{"formula": "UGeSe", "sg": "I4/mmm", "case": "+1.5% uniaxial strain along [001]", "xc": "mBEEF", "net spin moment [μ_B/atom]": 0.72}
{"formula": "ScNi2Al5", "sg": "Immm", "case": "on the lattice of LaNi2Al5", "xc": "PBEsol", "average nearest-neighbor distance [angstrom]": 2.451, "mean Sc-site bond distance (CN = 18) [angstrom]": 3.355}
{"formula": "monoclinic Ge4H8N2S2", "sg": "C2/c", "xc": "HLE16", "hole effective mass (harmonic mean over directions) [m_e]": 3.880}
{"formula": "β-diarsenic tritelluride", "case": "(0001) biaxial strain, ε = +0.75%", "xc": "HSE12", "theoretical smallest direct gap [eV]": 0.471, "measured": "unstrained As2Te3 (C2/m): band gap 1.0 eV (298 K)"}
{"formula": "trigonal HfNbS4", "sg": "P-3m1", "case": "uniaxial ε_[1-100] = +2.4%, ε_⊥ = 0", "xc": "HISS", "DOS near E_F (about ±0.4 eV) [states/eV per atom]": 0.286}
{"formula": "chalcopyrite silver indium ditelluride", "xc": "r2SCAN", "Voigt–Reuss–Hill shear modulus [GPa]": 14.28, "isotropic Young's modulus in the Voigt–Reuss–Hill (VRH) scheme [GPa]": 38.46, "elastic constant C11 [GPa]": 53.28, "elastic constant C12 [GPa]": 35.59, "elastic constant C13 [GPa]": 36.22}
{"formula": "trigonal TaNbN2", "sg": "P3m1", "xc": "r2SCAN", "V/N [Å^3/atom]": 13.1}
{"formula": "Hg2Sn2SeTe3", "sg": "C2/m", "xc": "MACE-MPA-0 (machine-learned potential)", "remark": "without LO-TO splitting", "ω_max(Γ) [1/cm]": 113}